Simulation summary

crystal; space group; system; method; remark; substitutional energy [eV]
CuSbF6; P-31c; Zn at the Cu position (Zn(Cu)), 1 in 6; mBEEF; doubtful: it includes the strain energy of another functional's geometry; -1.27
InAl2P3; P3m1; Zn substituting for Al (site 4 of 4), 1 in 16; MACE-MPA-0 (machine-learned potential); -; 0.65
CoSb2-type IrN2; -; Sr at the Ir position (Sr(Ir)), 1 in 12; r²SCAN; doubtful: it includes the strain energy of another functional's geometry; 1.28
beta-MoB2; R-3m; Ru substituting for Mo, 1 in 8; r²SCAN; -; 1.12